DFT results

According to hybrid DFT (HSE06), GeNb2Ti in Cmcm has a density of states within about 0.4 eV of the Fermi energy of 0.531 states/eV per atom and a mixing enthalpy with respect to Cmcm Ti3Ge and Cmcm Nb3Ge of 59.45 meV atom⁻¹.
At the LAK level, neutral hydrogen at an interstitial site in C2Zr3 in R-3m (periodic cell with 35 atoms) shows a density of states within about 0.4 eV of the Fermi energy of 0.469 states/eV per atom.
At the HLE17 level, a neutral Ba vacancy (site 2 of 2) in Ba3Sn2BiO9 in P-3m1 (30-atom cell) (remark: doubtful: the average over energy may be far from the value at the Fermi level itself, and can even change the other way) shows a density of states within about 0.4 eV of the Fermi energy of 0.338 states/eV per atom.
According to hybrid DFT (HSE06), an antimony-on-tellurium substitution (site 1 of 3) in Mo2S5Te3V2 in P3m1 (1 in every 9 substituted) has a density of states within about 0.4 eV of the Fermi energy of 0.187 states/eV per atom, a spin polarization ratio near the Fermi energy of 18.63 %, a M_tot per cell of 6.194 μB and a maximum local spin moment of 1.267 μB.
At the hybrid DFT (HSE06) level, a neutral N vacancy in Ti3SiCN in P-3m1 (48-atom cell) shows a density of states within about 0.4 eV of the Fermi energy of 0.276 states/eV per atom.
According to hybrid DFT (HSE06), AgIn3Pt2Y3 in P31m has a density of states within about 0.4 eV of the Fermi energy of 0.400 states/eV per atom.
According to DFT (r2SCAN), inverse Heusler CoGeMn2 has a density of states within about 0.4 eV of the Fermi energy of 0.568 states/eV per atom, a spin polarization ratio near the Fermi energy of -35.02 % and a maximum local spin moment of 3.853 μB.
At the DFT (LDA) level, an iron-on-chromium substitution (site 1 of 2) in BiCr4Se8 in R-3m (1 in every 8 substituted) shows a density of states within about 0.4 eV of the Fermi energy of 0.678 states/eV per atom, a spin polarization ratio near the Fermi energy of 39.88 %, a M_tot per cell of 21.78 μB and a maximum local spin moment of 2.940 μB.
At the vdW-DF3-opt1 level, C2Si5Sn in Pmm2 shows a density of states within about 0.4 eV of the Fermi energy of 0.288 states/eV per atom.
At the hybrid DFT (HSE06) level, a neutral Ni vacancy in Ni2PO5 in Fddd (32-atom cell) shows a density of states within about 0.4 eV of the Fermi energy of 0.017 states/eV per atom, a M_tot per cell of 0.000 μB and a maximum local spin moment of 1.745 μB.
At the DFT (LDA) level, a neutral vacant selenium site (site 2 of 2) in Cr4Se8Sn in R-3m (periodic cell with 26 atoms) (remark: doubtful: the cells may differ in a second way, such as a distortion that only some of them made, so their differences needn't come from the stated change) shows a density of states within about 0.4 eV of the Fermi energy of 0.418 states/eV per atom and a spin polarization ratio near the Fermi energy of 69.85 %.
According to optB88-vdW, BaMg5Al2 in Immm has a density of states within about 0.4 eV of the Fermi energy of 0.390 states/eV per atom.
At the MS-B86bl level, Hf3ZrCo4Ni4Zn4 in P-43m shows a density of states within about 0.4 eV of the Fermi energy of 0.694 states/eV per atom.
According to DFT (r2SCAN), a neutral Al vacancy (next to 7 Al, 6 Cu and 1 Zr) in ZrCu5Al7 in C2 (26-atom cell) has a density of states within about 0.4 eV of the Fermi energy of 0.292 states/eV per atom.
At the hybrid DFT (HSE06) level, a platinum-on-palladium substitution in Cu6PdZn in P-6m2 (1 in every 6 substituted) shows a density of states within about 0.4 eV of the Fermi energy of 0.245 states/eV per atom.
At the DFT (r2SCAN) level, a neutral O interstitial in BaGa2Si2 in Cmcm (30-atom cell) shows a density of states within about 0.4 eV of the Fermi energy of 0.140 states/eV per atom.
At the optB88-vdW level, a neutral S-on-Pt antisite (site 1 of 5) in Pt5SSe8Te in P3m1 (45-atom cell) shows a density of states within about 0.4 eV of the Fermi energy of 0.257 states/eV per atom.
According to HSE12s, a neutral Cu vacancy (site 2 of 4) in AuCu7Sn8 in P-3m1 (48-atom cell) has a density of states within about 0.4 eV of the Fermi energy of 0.290 states/eV per atom.
According to DFT (PBEsol), a silver-on-gold substitution in AuCaLaZn in F-43m (1 in every 8 substituted) has a density of states within about 0.4 eV of the Fermi energy of 0.678 states/eV per atom.
At the DFT (r2SCAN) level, neutral antisite platinum on the bismuth sublattice in Bi2PtSc6 in P31m (periodic cell with 27 atoms) shows a density of states within about 0.4 eV of the Fermi energy of 1.041 states/eV per atom.
According to mBEEF, W substituting for Zr in ZrNi2Si2 in P4/nmm (1 in 8) has a density of states within about 0.4 eV of the Fermi energy of 0.457 states/eV per atom.
According to MS-PBEl, a neutral vacant aluminum site (site 2 of 5) in Al7CuNiPt3 in Amm2 (periodic cell with 24 atoms) has a density of states within about 0.4 eV of the Fermi energy of 0.430 states/eV per atom.
According to DFT (PBEsol), neutral antisite copper on the indium sublattice in AlCuIn4O8 in F-43m (periodic cell with 28 atoms) has a density of states within about 0.4 eV of the Fermi energy of 0.310 states/eV per atom, a spin polarization ratio near the Fermi energy of -52.59 %, a M_tot per cell of 2.048 μB and a maximum local spin moment of 0.535 μB.
According to hybrid DFT (HSE06), SSc6Se5 in C2/m has a density of states within about 0.4 eV of the Fermi energy of 0.185 states/eV per atom.